Calculated properties

| Formula | Space group | Case | Method | Result |
|---|---|---|---|---|
| MgCN2 | R-3m, No. 166 | arsenic substituting for nitrogen, 1 of 32 replaced | DSH | calculated largest energy gap near the Fermi level 5.486 eV; calculated occupied-unoccupied gap 5.486 eV |
| Ba2TiRuO6 | P4/mmm, No. 123 | neutral oxygen vacancy (next to 1 Ru and 1 Ti), 40-atom supercell | PBEsol | density of states N(E) averaged over approximately EF ± 0.4 eV 0.388 states/eV per atom |
| MoCr4 | I4/m | (101) surface, 10.6 Å film | LDA | work function Φ 4.17 eV |
| WC-type NbN | - | gold substituting for niobium, 1 of 27 replaced | r2SCAN | a-axis length 2.963 Å; unit-cell edge length c 2.873 Å; ⟨dNN⟩ (dopant site, 6-fold coordination) 2.430 Å; atomic volume change ΔΩ/Ω0 0.571 % |